Relaxed structures from a DFT study of the gas-phase insertion HfI4 + GeH2 → Hf(GeH2I)I3

They can include metastable forms and fragments. Learned potentials proposed many of the starting structures.

A free molecule (1 Ge, 2 H, 1 Hf and 4 I atoms, singlet), relaxed in ωB97X-D3(BJ):
8
pbc="F F F"
Hf 0.38 -0.738 0.745
Ge -0.627 0.776 -1.222
H -2.057 1.34 -1.306
H 0.131 1.324 -2.445
I 0.417 2.145 0.771
I -0.314 -2.977 -0.526
I -0.948 -0.918 3.038
I 3.018 -0.951 0.945

An intermediate (1 Ge, 2 H, 1 Hf and 4 I atoms, singlet), relaxed in ωB97X-D3(BJ):
8
pbc="F F F"
Hf 0.496 -0.399 -0.147
I -0.065 -2.327 1.611
I -0.146 2.153 -1.308
I 2.96 0.349 0.513
I 0.438 -1.657 -2.488
Ge -1.75 1.26 0.62
H -1.598 -0.194 -0.158
H -0.335 0.815 1.358
